DFT results

When the (10-10) surface of SiC (P6₃/mmc, hexagonal) (d_slab = 4.9 Å) is calculated with GGA-PBEsol, the mean distance to the nearest neighbour is 1.972 Å, the distance between the film's outermost nuclei is 3.876 Å and the shortest distance between two atoms is 1.959 Å.